First-principles data

bare W(110), reaction Hf(OtBu)4 → C16H35HfO4* + H* (by C-H scission; Hf(OtBu)4 = tetrakis(tert-butoxo)hafnium) at a full inhibitor layer of butylphosphonic acid (bound by BuPO3H2 → PC4H10O3* + ½ H2; 5.4 per nm²), less one molecule per cell,, 1.48 nm² cell, gas at 10 Pa | transition-state theory on r²SCAN+rVV10 (remark: not checked against measurements; from a constrained structure, not a true saddle; the final products' energy is unknown; the reference layer relaxed to a lower form; with estimated vibrations) | log10(r_net / s⁻¹) per site at 150 °C, competing reactions neglected -50.0 | log10(r_net / s⁻¹) per site at 250 °C, competing reactions neglected -41.9 | log10(r_net / s⁻¹) per site at 350 °C, competing reactions neglected -36.3
zinc-blende SiGe, silicon monovacancy (V_Si), an ordered alloy, charge +1, spin 1/2, about C3v symmetry, nucleus: Si with 4 Ge at 2.40 to 2.41 Å, 2.41 Å from the atom with the most spin, mean of 3 alike | PBEsol on HSE06 geometries (remark: sensitive to the k-mesh; the isotropic part lacks core polarization) | isotropic part of the ²⁹Si hyperfine tensor -10.2 MHz | axial spin-dipolar term b of the ²⁹Si A-tensor (A∥ = a_iso + 2b) -3.69 MHz
α-quartz silicon(IV) oxide [P3221], copper-for-silicon substitution (Cu_Si), charge -1, spin 1, about C2 symmetry, nucleus: Cu with 4 O at 1.81 to 1.82 Å, part of the defect and with the most spin | hybrid DFT (HSE06) | Voronoi spin population of the atom 1.149 electrons | site-projected net spin of s character (PAW sphere) -0.005 electrons | p contribution to the site's PAW-sphere spin magnetisation 0.018 electrons | d-projected spin magnetization within the atom's PAW sphere 1.111 electrons
InGaZnO4 [P2/m], Tc on Ga's site, with its cations ordered, net spin 2 μB at charge +2 and 3 μB at charge +1 | DFT (r2SCAN) (remark: this method missed its lab check) | transition level ε(2+/+) measured from the VBM 1.30 eV | transition level ε(2+/+) measured down from the CBM 0.49 eV